compound	symmetry	theory	result	measured
trigonal Al1 Ga1 N2	P3m1	PET-MAD-S 1.6 (machine-learned potential)	shear modulus (Hill average) 117.9 GPa; Young's modulus (Hill average) 294.3 GPa; elastic constant C11 368.8 GPa; elastic constant C12 125.3 GPa; elastic constant C13 96.22 GPa; elastic constant C33 381.9 GPa	-
trigonal Mg1 Se2 Zn1	P3m1	SevenNet-l3i5 (machine-learned potential)	shear modulus (Hill average) 17.26 GPa; Young's modulus (Hill average) 46.28 GPa; elastic constant C11 71.16 GPa; elastic constant C12 38.30 GPa; elastic constant C13 32.18 GPa; elastic constant C33 89.21 GPa	-
rhombohedral C1 Hf2 N3 Zr2	R-3m	PET-MAD-S 1.6 (machine-learned potential)	shear modulus (Hill average) 146.1 GPa; Young's modulus (Hill average) 357.2 GPa; elastic constant C11 400.7 GPa; elastic constant C12 107.0 GPa; elastic constant C13 136.9 GPa; elastic constant C33 366.5 GPa	-
cubic KNbO3	-	PBEsol	shear modulus (Hill average) 120.4 GPa; Young's modulus (Hill average) 298.4 GPa; elastic constant C11 418.3 GPa; elastic constant C12 76.99 GPa; elastic constant C44 94.99 GPa	C11 = 255 GPa (cubic, high-temperature cubic phase), C12 = 80 GPa (cubic, high-temperature cubic phase), C44 = 90 GPa (cubic perovskite)
orthorhombic Ge1 Si1	Imm2	r2SCAN	shear modulus (Hill average) 47.64 GPa; Young's modulus (Hill average) 118.6 GPa; Poisson's ratio (Hill average) 0.245; Vickers hardness (empirical estimate) 7.194 GPa; longitudinal speed of sound in a polycrystal 6.169 km/s	-
rhombohedral Al1 As1 Ga1 Sb1	R3m	PET-OMAD-S (machine-learned potential)	shear modulus (Hill average) 30.38 GPa; Young's modulus (Hill average) 76.83 GPa; elastic constant C11 97.30 GPa; elastic constant C12 31.46 GPa; elastic constant C13 30.52 GPa; elastic constant C33 109.8 GPa	-
orthorhombic Ru1 Se1 Te1	Pmn2_1	r2SCAN	shear modulus (Hill average) 79.95 GPa; Young's modulus (Hill average) 197.7 GPa; Poisson's ratio (Hill average) 0.237; longitudinal speed of sound in a polycrystal 5.316 km/s; transverse speed of sound in a polycrystal 3.123 km/s	-
Zr6CN5	C2/m	PET-OMAD-S (machine-learned potential)	shear modulus (Hill average) 138.3 GPa; Young's modulus (Hill average) 346.8 GPa; Poisson's ratio (Hill average) 0.253; longitudinal speed of sound in a polycrystal 7.577 km/s; transverse speed of sound in a polycrystal 4.355 km/s; elastic Debye temperature 630.0 K	-